Q: What does r2SCAN+D3(BJ) give for KNaTiF6 [P312] (+1% (10-10) biaxial strain)?
A: The mean high-frequency relative permittivity is 1.955 and the long-wavelength refractive index n∞ averaged over polarisation directions is 1.398.